Within r2SCAN meta-GGA, aluminum on the iron site (Al_{Fe}) in FeCu3Se4 (P-43m) (1 of 4 replaced) is found to have an electronic density of states near the Fermi level (within about 0.4 eV) of 0.539 states/eV per atom, a spin polarization around the Fermi energy of 39.11 %, a net spin magnetic moment per cell of 7.116 μ_B and a largest local spin magnetic moment μ_spin of 3.085 μ_B.
Within HSE06 hybrid DFT, selenium on the tellurium site (Se_{Te}) in NiCu3Te4 (P-43m) (1 of 16 replaced) (remark: doubtful: the cells may differ in a second way, such as a distortion that only some of them made, so their differences needn't come from the stated change) is found to have an electronic density of states near the Fermi level (within about 0.4 eV) of 0.423 states/eV per atom.
Within BLYP, PtLaSiGe (Amm2) is found to have an electronic density of states near the Fermi level (within about 0.4 eV) of 0.382 states/eV per atom.
A neutral magnesium-on-silver antisite (Mg_{Ag}) (site 1 of 3) in Ga3Ag4MgSr2 (P-4m2) (cell size N_atoms = 30) was studied in DFT (PBEsol), where its electronic density of states near the Fermi level (within about 0.4 eV) equals 0.511 states/eV per atom.
Within DFT (PBEsol), MoLuRa2O6 (Fm-3m) is found to have an electronic density of states near the Fermi level (within about 0.4 eV) of 0.371 states/eV per atom.
CrRu3 (P-6m2) was studied in MS-PBEl, where its electronic density of states near the Fermi level (within about 0.4 eV) equals 1.012 states/eV per atom.
Within DFT (PBEsol), tungsten on the scandium site (W_{Sc}) (next to 8 Sc and 4 Y) in Sc3Y2 (I4/mmm) (1 of 15 replaced) is found to have an electronic density of states near the Fermi level (within about 0.4 eV) of 1.651 states/eV per atom.
Indium on the aluminum site (In_{Al}) in Al2La3O7 (I4/mmm) (1 of 8 replaced) was studied in r²SCAN+rVV10, where its electronic density of states near the Fermi level (within about 0.4 eV) equals 0.144 states/eV per atom.
Within r²SCAN+SOC, a neutral missing carbon atom (v_{C}) (site 2 of 3) in ordered Ta0.2Nb0.8C (R-3m) (cell size N_atoms = 40) is found to have an electronic density of states near the Fermi level (within about 0.4 eV) of 0.358 states/eV per atom.
A neutral Ga-on-Ba antisite in Ba2Pt4Ga3Sb (C222) (30-atom cell) was studied in r2SCAN meta-GGA, where its electronic density of states near the Fermi level (within about 0.4 eV) equals 0.425 states/eV per atom.
Within HSE06 hybrid DFT, NiPtPd4Ge3 (P1) is found to have an electronic density of states near the Fermi level (within about 0.4 eV) of 0.194 states/eV per atom.
Within DFT (PBEsol), CaC6 (P6_3/mmc) is found to have an electronic density of states near the Fermi level (within about 0.4 eV) of 0.215 states/eV per atom.
Chromium on the iron site (Cr_{Fe}) in Fe2MnSi (Fm-3m) (1 of 16 replaced) was studied in r2SCAN meta-GGA (remark: doubtful), where its electronic density of states near the Fermi level (within about 0.4 eV) equals 0.605 states/eV per atom, its spin polarization around the Fermi energy equals 90.31 %, its net spin magnetic moment per cell equals 22 μ_B and its largest local spin magnetic moment μ_spin equals 2.832 μ_B.
δ3-MoN was studied in DFT-LDA, where its electronic density of states near the Fermi level (within about 0.4 eV) equals 0.393 states/eV per atom.
Within WC, Zn3Au2Ni3 (P-4m2) is found to have an electronic density of states near the Fermi level (within about 0.4 eV) of 0.608 states/eV per atom.
Within r2SCAN meta-GGA, antimony on the arsenic site (Sb_{As}) in ScBaAs (P4/nmm) (1 of 8 replaced) is found to have an electronic density of states near the Fermi level (within about 0.4 eV) of 0.904 states/eV per atom.
In2ZnPdPt2Ti3 (Amm2) was studied in DFT (PBEsol), where its electronic density of states near the Fermi level (within about 0.4 eV) equals 0.655 states/eV per atom.
Within DFT (PBEsol), cobalt on the iron site (Co_{Fe}) in FeCrLaP2 (I-4m2) (1 of 5 replaced) is found to have an electronic density of states near the Fermi level (within about 0.4 eV) of 0.785 states/eV per atom, a spin polarization around the Fermi energy of -16.13 %, a net spin magnetic moment per cell of 11.95 μ_B and a largest local spin magnetic moment μ_spin of 1.414 μ_B.
Within DFT-LDA, germanium on the arsenic site (Ge_{As}) in luzonite Cu3AsS4 (1 of 4 replaced) is found to have an electronic density of states near the Fermi level (within about 0.4 eV) of 0.311 states/eV per atom.
A neutral niobium-on-tantalum antisite (Nb_{Ta}) in ordered Ta0.5Nb1.5C (Pmn2_1) (cell size N_atoms = 24) was studied in r2SCAN meta-GGA, where its electronic density of states near the Fermi level (within about 0.4 eV) equals 0.331 states/eV per atom.
A neutral missing palladium atom (v_{Pd}) in Pd2Li (Fd-3m) (cell size N_atoms = 24) was studied in DFT-LDA, where its electronic density of states near the Fermi level (within about 0.4 eV) equals 0.640 states/eV per atom.
Within BEEF-vdW, Sc6InS4 (P21/m) is found to have an electronic density of states near the Fermi level (within about 0.4 eV) of 0.612 states/eV per atom.
AlCoIrMn (F-43m) was studied in r2SCAN meta-GGA, where its electronic density of states near the Fermi level (within about 0.4 eV) equals 0.698 states/eV per atom, its spin polarization around the Fermi energy equals 7.89 % and its largest local spin magnetic moment μ_spin equals 3.381 μ_B.
Within HISS, a neutral Mo vacancy (site 3 of 4) in W11Mo5 (Pm) (32-atom cell) is found to have an electronic density of states near the Fermi level (within about 0.4 eV) of 0.337 states/eV per atom.
A neutral Al vacancy (site 4 of 5) in Sr2AuAl7 (P4mm) (40-atom cell) was studied in HSE12s, where its electronic density of states near the Fermi level (within about 0.4 eV) equals 0.291 states/eV per atom.
Fr3As (P6_3/mmc) was studied in TASK, where its electronic density of states near the Fermi level (within about 0.4 eV) equals 0.040 states/eV per atom.
Within DFT (PBEsol), a neutral germanium-on-zinc antisite (Ge_{Zn}) in ZnAu4Ge (Fddd) (cell size N_atoms = 36) is found to have an electronic density of states near the Fermi level (within about 0.4 eV) of 0.367 states/eV per atom.
WMo2CrN4 (P3m1) was studied in r²SCAN+SOC (remark: doubtful: the average over energy may be far from the value at the Fermi level itself, and can even change the other way), where its electronic density of states near the Fermi level (within about 0.4 eV) equals 0.470 states/eV per atom.
Within r²SCAN+SOC, a neutral La vacancy (10-fold site) in La3Pt2 (R-3) (30-atom cell) (remark: doubtful: a label or description may not fit the structure that was computed) is found to have an electronic density of states near the Fermi level (within about 0.4 eV) of 0.847 states/eV per atom.
Within SG4, a neutral missing lanthanum atom (v_{La}) in PtLaSi2 (Cmcm) (cell size N_atoms = 32) is found to have an electronic density of states near the Fermi level (within about 0.4 eV) of 0.417 states/eV per atom.
Within SCAN+rVV10, manganese on the aluminum site (Mn_{Al}) (site 1 of 2) in D022 Al3V (doped with 3.7% manganese) is found to have an electronic density of states near the Fermi level (within about 0.4 eV) of 0.298 states/eV per atom, a spin polarization around the Fermi energy of -25.41 %, a net spin magnetic moment per cell of 6.293 μ_B and a largest local spin magnetic moment μ_spin of 3.616 μ_B.
Within r2SCAN meta-GGA, silver on the copper site (Ag_{Cu}) in AlCuPtRh (F-43m) (1 of 8 replaced) is found to have an electronic density of states near the Fermi level (within about 0.4 eV) of 0.392 states/eV per atom.